At the r2SCAN+rVV10 level, Rb2KLuI6 (rubidium potassium lutetium iodide) (Fm-3m, #225) shows a mean Bader charge (Rb) of 0.91 e, a mean Bader charge (K) of 0.80 e, a mean Bader charge (Lu) of 1.93 e and a mean Bader charge (I) of -0.76 e.
At the r2SCAN level, Ca6Au5P (Cmmm) shows a mean Bader charge (Ca) of 1.40 e, a mean Bader charge (Au) of -1.32 e and a mean Bader charge (P) of -1.79 e.
At the r2SCAN+U level, CuCoFeF6 (copper cobalt iron fluoride) (P42nm, #102) shows a mean Bader charge (Cu) of 1.36 e, a mean Bader charge (Co) of 1.56 e, a mean Bader charge (Fe) of 1.70 e and a mean Bader charge (F) of -0.77 e.
According to r2SCAN+rVV10, FrBaVSe4 (francium barium vanadium selenide) (P21/m, #11) has a mean Bader charge (Fr) of 0.83 e, a mean Bader charge (Ba) of 1.46 e, a mean Bader charge (V) of 1.42 e and a mean Bader charge (Se) of -0.93 e.
According to r2SCAN+U, BaPuF6 (R-3m) has a mean Bader charge (Ba) of 1.78 e, a mean Bader charge (Pu) of 2.78 e and a mean Bader charge (F) of -0.76 e.
At the r2SCAN+rVV10 level, the Y-Ru compound Y2Ru (I4/mmm, #139) shows a mean Bader charge (Y) of 1.18 e and a mean Bader charge (Ru) of -2.35 e.
According to r2SCAN+U, ZnNiP2O7 (P-1) has a mean Bader charge (Zn) of 1.47 e, a mean Bader charge (Ni) of 1.43 e, a mean Bader charge (P) of 3.90 e and a mean Bader charge (O) of -1.53 e.
According to r2SCAN, Sr3ZrF10 (strontium zirconium fluoride) (Cmcm, #63) has a mean Bader charge (Sr) of 1.74 e, a mean Bader charge (Zr) of 2.88 e and a mean Bader charge (F) of -0.81 e.